Simulation summary

PBEsol+DMFT predicts that Rh<sub>2</sub>Pt (I4/mmm, No. 139) has a max. long-lived d moment (PM state) of 0.173 μB, a largest instantaneous d-shell magnetic moment of 1.315 μB and a quasiparticle mass enhancement 1/Z of 1.198.
HISS predicts that Ti<sub>3</sub>Co<sub>2</sub>Al<sub>3</sub> (P-62m, No. 189) has a density of states within about 0.4 eV of the Fermi energy of 0.216 states/eV per atom.
LDA predicts that a neutral Li interstitial (Li<sub>i</sub>) in RbCl<sub>2</sub>F (P4/mmm, No. 123) (32-atom cell) has a calculated E<sub>gap</sub> (HOMO-LUMO) of 0.665 eV.
r2SCAN predicts that CaIr2SiGe (P4/nmm) has an enthalpy of formation of -0.84 eV/atom.